First-principles data

tetragonal sodium iron arsenide (NaFeAs) (P4/nmm) was studied in SevenNet-l3i5 (machine-learned potential), where its mean atomic volume equals 18 A^3/atom.